YFe3 (R-3m): calculated and measured properties

Net moment. Calculations give 1.802 μB/atom with HSEsol, 1.663 μB/atom with r2SCANh, 1.62 μB/atom with r2SCAN meta-GGA, 1.298 μB/atom with revPBE+D3, 1.211 μB/atom with DFT (PBEsol), 1.599 μB/atom with r2SCAN+rVV10, 1.425 μB/atom with BLYP, 1.292 μB/atom with optB86b-vdW, 1.067 μB/atom with DFT-LDA, 1.4 μB/atom with MS2, 1.381 μB/atom with DFT (PBE), 1.657 μB/atom with B3LYP, 1.57 μB/atom with LAK and 1.863 μB/atom with HSE06 hybrid DFT. Experiment gives 1.25 μB (saturation moment per atom).

Lattice constant a. Calculations give 5.032 Å with rev-vdW-DF2, 5.089 Å with rVV10, 5.078 Å with MS2, 5.188 Å with r2SCAN meta-GGA, 5.02 Å with vdW-DF3-opt2, 5.187 Å with RPBE, 5.323 Å with r2SCAN0, 5.319 Å with HSE06 hybrid DFT, 4.893 Å with DFT-LDA, 5.024 Å with revTPSS, 4.981 Å with DFT (PBEsol), 5.004 Å with vdW-DF-cx, 5.089 Å with DFT (PBE) and 5.172 Å with r2SCAN+D4. Measurements give 5.133 Å (PuNi3 type).

Lattice constant c. Calculations give 24.26 Å with r2SCAN+D3, 24.51 Å with revPBE, 24.36 Å with r2SCAN meta-GGA, 24.43 Å with HSE06+D3, 23.87 Å with vdW-DF-cx, 23.82 Å with DFT (PBEsol), 24.26 Å with DFT (PBE), 24.4 Å with HSEsol, 25.08 Å with LAK, 24.02 Å with MS2, 23.58 Å with DFT-LDA, 24.85 Å with HSE06 hybrid DFT, 24 Å with revPBE+D3 and 24.02 Å with rev-vdW-DF2. Measurements give 24.6 Å (PuNi3 type).